First-principles data

compound & case & method & remark & result \\
\hline
amorphous SiO$_2$ with an areal OH density of 4.1 groups/nm² & reaction O-H* + SiMe3(NMe2) → O-SiMe3* + HNMe2 (first ligand exchange), surface cell area 1.45 nm² & RPBE//r2SCAN+rVV10 & not checked against measurements; one patch of a glass that a learned potential made & pre-reaction adsorption energy, negative when bound -0.21 eV; reaction energy ΔE, separated reactants → separated products -0.79 eV; reaction energy from separated reactants to separated products, best site found -0.61 eV; reaction energy from separated reactants to adsorbed products, before desorption -0.54 eV; E$_{des}$ (product) -0.25 eV \\
bare rutile TiO2(110) & reaction MoO2Cl2 → MoO2Cl* + Cl* (dissociative adsorption), surface cell area 1.15 nm² & HSE06-D3(BJ)//r2SCAN+rVV10 & not checked against measurements; sensitive to the slab's thickness & pre-reaction adsorption energy, negative when bound -1.69 eV; energy of reaction, from isolated reactants to product -2.26 eV; energy of the product at the best site found, relative to the separated reactants -2.64 eV \\
unpassivated AlN(10$\bar{1}$0) surface & reaction SiMe3(NMe2) → SiMe3* + NMe2* (dissociative adsorption), surface cell area 0.93 nm² & r2SCAN+rVV10 & not checked against measurements & pre-reaction adsorption energy, negative when bound -1.91 eV; energy of reaction, from isolated reactants to product -2.65 eV \\
otherwise H-terminated Si(110) & reaction C2H2(g) → C2H2* (addition to dangling bonds; one C atom bonds to each site) at two top atoms that surface each other across a trough (bare Ge and bare Ge), surface cell area 1.25 nm² & HSE06-D3(BJ)//r2SCAN+rVV10 & not checked against measurements & pre-reaction adsorption energy, negative when bound -0.21 eV; energy of reaction, from isolated reactants to product -2.36 eV \\
Si(100)-(2×1) slab fully Cl-capped at the dimers, one Cl per dimer atom & etch step (*Si)SiCl3 + Cl(g) → *Si• + SiCl4(g) (Cl• breaking the last Si-Si back bond; once the site has reacted with 2 Cl2), surface unit cell of 1.18 nm² & r2SCAN+rVV10 & not checked against measurements; includes the strain of a crowded layer; without the halogen atom's spin-orbit coupling & binding energy of the reactant on the surface before reaction (negative if bound) -0.38 eV; overall reaction energy, separated reactants to separated products -4.49 eV \\
OH-terminated β-Ga$_2$O$_3$(010) with 5.8 terminal OH/nm² plus 5.8 bridging OH/nm² & reaction O-H* + SnI4 → O-SnI3* + HI (first ligand exchange), surface cell area 1.37 nm² & RPBE//r2SCAN+rVV10 & not checked against measurements & pre-reaction adsorption energy, negative when bound 0.54 eV; reaction energy ΔE, separated reactants → separated products 1.07 eV; reaction energy from separated reactants to separated products, best site found 1.15 eV; reaction energy from separated reactants to adsorbed products, before desorption 1.28 eV; E$_{des}$ (product) -0.21 eV \\
β-Si$_3$N$_4$(0001) bearing 6.0 NH$_2$ groups and 6.0 NH groups per nm² & reaction N-WF5* + NH3 → N-WF4(NH2)* + HF (co-reactant's ligand exchange; following N-H* + WF6 → N-WF5* + HF; the grafted W is bonded to one N of the surface; one surface proton has also moved), surface cell area 1.50 nm² & r2SCAN+rVV10 & not checked against measurements & pre-reaction adsorption energy, negative when bound -0.48 eV; reaction energy ΔE, separated reactants → separated products 0.70 eV; reaction energy from separated reactants to separated products, best site found 0.64 eV; reaction energy from separated reactants to adsorbed products, before desorption 0.07 eV; E$_{des}$ (product) 0.63 eV \\
α-Al$_2$O$_3$(0001), hydroxylated, 15.3 bridging OH groups/nm² & reaction O-H* + Hf(NEt2)4 → O-Hf(NEt2)3* + HNEt2 (first ligand exchange), surface cell area 1.37 nm² & r2SCAN+rVV10 & not checked against measurements & pre-reaction adsorption energy, negative when bound -1.21 eV; reaction energy from separated reactants to separated products, best site found -1.99 eV; reaction energy from separated reactants to adsorbed products, before desorption -0.52 eV \\
4H-SiC(11$\bar{2}$0) that is otherwise covered with H & reaction SiCl4(g) → SiCl3* + Cl* (dissociative adsorption; SiCl3 goes to the C atom and Cl to the Si atom) at two bonded surface atoms (bare Si and bare C), surface cell area 1.07 nm² & RPBE//r2SCAN+rVV10 & not checked against measurements & pre-reaction adsorption energy, negative when bound 0.28 eV; energy of reaction, from isolated reactants to product -0.04 eV \\
otherwise H-covered Ge(001)-2×1 & reaction GeCl2(g) → GeCl2* (addition to dangling bonds; the Ge atom bridges the two sites) at the two atoms of one dimer (bare Ge and bare Ge), 2.56 nm² cell & HSE06-D3(BJ)//r2SCAN+rVV10 with a ωB97M-V cluster correction & not checked against measurements; one of the step's bonds has already formed & pre-reaction adsorption energy, negative when bound -1.23 eV \\
hydroxylated m-HfO$_2$($\bar{1}$11), OH_t = 2.3 nm⁻² and OH_br = 2.3 nm⁻² (t = terminal, br = bridging) & reaction Ru(chd)(CO)3 → Ru(chd)(CO)2* + CO (neutral ligand's displacement; chd = 1,3-cyclohexadiene), surface cell area 1.31 nm² & ωB97M-V//r2SCAN+rVV10 & not checked against measurements & pre-reaction adsorption energy, negative when bound -1.01 eV; reaction energy ΔE, separated reactants → separated products 0.08 eV; reaction energy from separated reactants to separated products, best site found -0.07 eV; reaction energy from separated reactants to adsorbed products, before desorption -0.12 eV; E$_{des}$ (product) 0.20 eV \\
bare GaAs(110) & reaction Al(CH3)3(g) → Al(CH3)2* + CH3* (dissociative adsorption; Al(CH3)2 goes to the As atom and CH3 to the Ga atom) at two bonded surface atoms (bare Ga and bare As), surface cell area 1.35 nm² & HSE06-D3(BJ)//r2SCAN+rVV10 & not checked against measurements & pre-reaction adsorption energy, negative when bound -1.42 eV; energy of reaction, from isolated reactants to product -1.55 eV \\